Simulation summary

With DD-PBE0 on HSE06 geometries, we obtain for a complex of an O interstitial and an O interstitial in cubic Y2O3 (charge +1, spin 1/2, about C1 symmetry) a total net spin on oxygen atoms of 1.01 electrons and a total net spin on yttrium atoms of -0.01 electrons.